DFT (r2SCAN) predicts that a Ti atom occupying a Zn lattice site (Ti<sub>Zn</sub>) in ZnO (charge +2) has a d_Ti–O (4 nearest O) of 1.85 Å and a Ti–O stretching force constant for the 4 nearest O neighbors of 16.3 eV/Å².